{"compound": "[CrCl3(H2O)3] in water", "system": "octahedral, quartet", "method": "B3LYP-D4/C-PCM with no outer waters", "shortest bond length from Cr to Cl [Å]": 2.308, "longest bond length from Cr to Cl [Å]": 2.334, "shortest bond length from Cr to water [Å]": 2.045, "longest bond length from Cr to water [Å]": 2.090}
{"compound": "[CrCl2(OH)2(H2O)2]⁻(aq)", "system": "octahedral, quartet", "method": "B3LYP-D4/C-PCM with no outer waters", "shortest bond length from Cr to Cl [Å]": 2.397, "longest bond length from Cr to Cl [Å]": 2.402, "bond length from Cr to hydroxide [Å]": 1.903, "shortest bond length from Cr to water [Å]": 2.146, "longest bond length from Cr to water [Å]": 2.166}